Calculated properties

PdRh3 (100) (#139) (7.6 Å slab) was studied in r2SCAN+rVV10 (remark: doubtful: it includes the strain energy of another functional's geometry), where its specific surface energy equals 2.73 J/m^2.
Within r2SCAN, the (110) surface of PdCu2Al (F-43m) (6.3 Å film) is found to have a specific surface energy of 1.55 J/m^2.
Within MS-B86bl, Al4RhRu3 (100) (#139) (10.5 Å slab) (remark: doubtful: it includes the strain energy of another functional's geometry) is found to have a specific surface energy of 2.50 J/m^2.
Within SevenNet-0 (machine-learned potential), Al2NiIr2Ru3 (110) (#123) (3.9 Å slab) is found to have a specific surface energy of 2.06 J/m^2.
Within HSE06, CoIrTa (10-10) (#194) (14.6 Å slab) (remark: doubtful: it includes the strain energy of another functional's geometry) is found to have a specific surface energy of 2.68 J/m^2.
Pt2Ca5 (001) (#15) (7.5 Å slab) was studied in HSE06 (remark: doubtful: it includes the strain energy of another functional's geometry), where its specific surface energy equals 0.71 J/m^2.
Within HSE06, Ni2MgP2 (100) (#139) (7.6 Å slab) (remark: doubtful: it includes the strain energy of another functional's geometry) is found to have a specific surface energy of 1.12 J/m^2.
Within EAM (force field), W3Ta4 (010) (#8) (8.0 Å slab) is found to have a specific surface energy of 2.59 J/m^2.
Within MEAM (force field), Pd4Fe (110) (#87) (12.9 Å slab) is found to have a specific surface energy of 1.97 J/m^2.
VZnAgO4 (100) (#82) (12.6 Å slab) was studied in PBEsol, where its specific surface energy equals 0.47 J/m^2.
Au3Rb5O2 (100) (#55) (14.6 Å slab) was studied in PBEsol, where its specific surface energy equals 0.26 J/m^2.
Within PBEsol, Al2Cr3WC2 (11-20) (#156) (5.7 Å slab) is found to have a specific surface energy of 2.89 J/m^2.
Al3Ru2 (110) (#139) (6.5 Å slab) was studied in PBEsol, where its specific surface energy equals 2.23 J/m^2.
WNb (111) (#227) (11.1 Å slab) was studied in PET-OMat-S (machine-learned potential), where its specific surface energy equals 2.68 J/m^2.
AgCeGe (11-20) (#186) (9.0 Å slab) was studied in MACE-MPA-0 (machine-learned potential), where its specific surface energy equals 1.02 J/m^2.
The (100) surface of SrCaZnP2 (Cmc21) (8.2 Å film) was studied in r2SCAN, where its specific surface energy equals 1.07 J/m^2.